SnGeSi in C2/m, (100) surface, 6.2 Å film, hydrogen-capped by HSEsol -> E_vac − E_CBM 3.42 eV
ordered MgSn0.25Si0.75N2 in R3m by PET-OMAD-S (machine-learned potential) -> G_Hill 69.06 GPa, E_VRH 178.5 GPa, elastic tensor component C11 260.8 GPa, elastic tensor component C12 95.38 GPa, elastic tensor component C13 70.05 GPa, elastic tensor component C33 295.8 GPa